Simulation summary

Task: estimate the GFN1-xTB (tight binding) result for SnSi3 (tin silicide) (Cm, No. 8) (-1.5% equibiaxial strain in (001)).
Answer: average volume per atom 23.7 Å3/atom

Task: estimate the r²SCAN+D3(BJ) result for double perovskite Ba2YSbO6 (Fm-3m).
Answer: average volume per atom 14.9 Å3/atom

Q: What does HISS give for the Hf-Au-Ga compound Hf4AuGa (I422, No. 97)?
A: The average volume per atom is 20.3 Å3/atom.

Task: estimate the HISS result for Mo2Si3C5 (R3m) (+1% biaxial strain in the (0001) plane).
Answer: average volume per atom 11.2 Å3/atom